Simulation summary

a bilayer of α-In2Se3 (fourfold side down) on α-In2Se3 (fourfold side up) midway between AcBbA BcCaB and AcBbA CaAbC stacking (ε_biaxial = +1%, registry given bottom first, anions in caps) was studied in LDA (remark: not checked against measurements; a layer's own planes slip at some shifts, so it may keep its form only by symmetry), where its relative energy (AcBbA BcCaB stacking taken as zero) equals 23.43 meV per unit cell and its vertical separation between the closest atomic planes of neighboring layers equals 3.027 Å.